First-principles data

Ir(111) surface with a 1/4 ML (2×2) oxygen overlayer in fcc hollow sites, surface Ir atom (bonded to H and 9 Ir; 1.2 Å below the adsorbate-free surface's top heavy atom; one of 3 alike) beside intact adsorbed Al(NMe2)3, coverage 0.98 per nm²
functional: r2SCAN ΔSCF on r2SCAN+rVV10 geometries
remark: its lab check passed, but had no case like this
E$_B$(Ir 4f7/2) (E$_F$ = 0, calibrated to one experimental line): 60.34 eV
binding energy offset of the iridium 4f7/2 photoemission peak from the substrate's own peak: -0.47 eV
Ir 4f7/2 CLS in the initial-state approximation, relative to the substrate peak: -0.53 eV
Ir 4f7/2 final-state shift vs. the substrate line: 0.06 eV